DFT results

Crystal	Symmetry	Case	Theory	Remark	Result
In-Ga-O in the amorphous phase (In:Ga at. ratio 1:5)	-	In atom (bonded to 6 O; 3.73 Å from the defect) at an O vacancy (charge 0; the missing O was bonded to 3 Ga; nearest metals Ga at 1.4 Å, Ga at 1.7 Å, Ga at 2.8 Å, Ga at 3.1 Å and Ga at 3.3 Å)	LAK on r²SCAN geometries	such values missed their lab check, which had only other elements; a learned potential made the glass; includes a lasting rearrangement of the glass	quadrupole coupling C_Q of ¹¹⁵In 198 MHz
HfSiO4 with an amorphous structure	-	reaction Si-O + CH3OH → Si-OCH3 + H-O of one molecule with one Si-O bond, single reaction site chosen for low E_product, 1.59 Å bond, first shell of attacked Si: 4 O, of leaving O: 1 Si and 1 Hf, θ(Si–O–Hf) = 103°	PBE0-D3(BJ) on r²SCAN+rVV10 geometries	the same calculation in r2SCAN+rVV10 missed its lab check on reaction energies; a learned potential made the glass; other bonds change too; the search is unsure in glasses with a metal	reaction energy (from the free gas and the empty glass, negative if favourable) -0.93 eV
single Bi adatom on monolayer MoSe2	-	-	PBEsol	the same calculation in r2SCAN+rVV10 missed its lab check on barriers; a closer site of lower spin may have been missed	hopping diffusion barrier in the easiest direction 0.062 eV
gas-phase dissociative ionization e⁻ + SiCl3(iPr-amd) → SiCl2(iPr-amd) + Cl⁺ + 2 e⁻	-	iPr-amd: N,N'-diisopropylacetamidinato	PBE0-D3(BJ)//ωB97X-D3(BJ)	not checked against measurements	thermochemical threshold energy at 0 K 17.38 eV
4H-carborundum	-	silicon-site niobium (Nb_Si), 4H polytype, charge -1, spin 1, on the quasi-cubic site of Si, about C3v symmetry, nucleus: C with 3 Si at 1.85 Å and 1 Nb at 2.23 Å, 2.23 Å from the atom with the most spin	DD-PBE0 on HSE06 geometries	-	isotropic ¹³C hyperfine coupling a -11.9 MHz; axial ¹³C hyperfine coupling b (A∥ = a + 2b) -0.09 MHz; net spin on the atom (in its Voronoi cell) 0.046 electrons
IrSi (iridium monosilicide)	Pnma	sulfur in an interstitial position (S_i), lowest-energy site, S coordinated by 1 Si and 3 Ir, host Si pushed off lattice sites, S from H2S with H2 released	PBEsol on rescaled r²SCAN geometries	not checked against measurements	solution energy (without zero-point energy) 3.04 eV; solution energy (with zero-point energy from r2SCAN) 2.99 eV
GaAs (gallium monoarsenide)	F-43m	substitutional O on the As site at the As-core vacancy-type Frank partial, 1/3⟨111⟩ partial dislocation, line along ⟨110⟩, fault in the (111) plane, core configuration of lowest energy found, periodic images of the defect 16.0 Å apart along the line	HSE06 on r²SCAN geometries	the same calculation in r2SCAN missed its lab check in Si; the clean core has a lower form, which was corrected for; includes the potential of a charged line, which depends on the cell	binding energy to the dislocation (positive if they attract, charge +1) 1.79 eV; binding energy to the dislocation (positive if they attract, charge -1) 1.94 eV
Zr (zirconium)	P63/mmc	vacancy-assisted calcium migration, substitutional on the Zr site, paired with V_Zr	optB86b-vdW on r²SCAN geometries	the same calculation in r2SCAN missed its lab check on differences between solutes	activation energy of diffusion with equilibrium vacancies 2.63 eV; activation energy of diffusion at a fixed vacancy concentration 0.47 eV